Nb$_2$Co$_3$Ge (space group P6$_3$/mmc) was studied in DFT (r2SCAN), where its highest magnetic moment on any atom equals 1.88 μB, its magnetization equals 0.91 T, its magnitude of the spin polarisation of the Fermi-level density of states equals 17 % and its FM stabilisation energy against the most favourable competing order equals 43.9 meV per magnetic atom.
Within r²SCAN+U+rVV10, MgVO2 (space group R-3m) is found to have a highest magnetic moment on any atom of 2.17 μB, a magnetization of 0.00 T and a FM stabilisation energy against the most favourable competing order of -268 meV per magnetic atom.
SrIr$_4$Ga$_3$Bi (space group P4/nmm) was studied in DFT (r2SCAN) (remark: the magnetic order is undecided), where its highest magnetic moment on any atom equals 0.07 μB, its magnetization equals 0.03 T, its magnitude of the spin polarisation of the Fermi-level density of states equals 12 % and its FM stabilisation energy against the most favourable competing order equals 2 meV per magnetic atom.
Within r²SCAN+U, GdLuFe15Si15O48 (space group P1) (remark: the magnetic order is undecided) is found to have a highest magnetic moment on any atom of 6.85 μB, a magnetization of 0.37 T and a FM stabilisation energy against the most favourable competing order of -3 meV per magnetic atom.
Within DFT (r2SCAN), B2 ZrCo (space group Pm-3m) is found to have a highest magnetic moment on any atom of 1.50 μB, a magnetization of 0.35 T, a magnitude of the spin polarisation of the Fermi-level density of states of 56 % and a FM stabilisation energy against the most favourable competing order of 16.9 meV per magnetic atom.
Ni2In-type Co$_2$Ge was studied in DFT (r2SCAN), where its highest magnetic moment on any atom equals 1.57 μB, its magnetization equals 0.00 T, its magnitude of the spin polarisation of the Fermi-level density of states equals 0.00 % and its FM stabilisation energy against the most favourable competing order equals -34 meV per magnetic atom.
Within r²SCAN+U, MgFe$_5$O$_9$ (space group P2$_1$/c) is found to have a highest magnetic moment on any atom of 3.89 μB, a magnetization of 0.00 T and a FM stabilisation energy against the most favourable competing order of -201 meV per magnetic atom.
Within r²SCAN+U, Sr4Cu3ReO12 (space group I4/mmm) is found to have a highest magnetic moment on any atom of 0.82 μB, a magnetization of 0.00 T and a magnitude of the spin polarisation of the Fermi-level density of states of 0.00 %.
Within DFT (r2SCAN), Co8Ir15Zn9 (space group P3m1) is found to have a highest magnetic moment on any atom of 2.14 μB, a magnitude of the spin polarisation of the Fermi-level density of states of 24 % and a FM stabilisation energy against the most favourable competing order of 7 meV per magnetic atom.
Within r²SCAN+rVV10, Ca$_3$LaCu$_3$O$_6$Cl$_2$ (space group I4mm) is found to have a highest magnetic moment on any atom of 0.32 μB, a magnetization of 0.00 T, a magnitude of the spin polarisation of the Fermi-level density of states of 0.00 % and a FM stabilisation energy against the most favourable competing order of -21 meV per magnetic atom.
Mn$_9$Cu$_2$Al$_5$ (space group R-3m) was studied in DFT (r2SCAN), where its highest magnetic moment on any atom equals 3.70 μB, its magnetization equals 0.46 T, its magnitude of the spin polarisation of the Fermi-level density of states equals 40 % and its FM stabilisation energy against the most favourable competing order equals -114 meV per magnetic atom.
Within r²SCAN+rVV10, NaCu$_2$GeSe$_4$ (space group I-42m) (remark: the magnetic order is undecided) is found to have a highest magnetic moment on any atom of 0.21 μB, a magnetization of 0.06 T and a magnitude of the spin polarisation of the Fermi-level density of states of 50 %.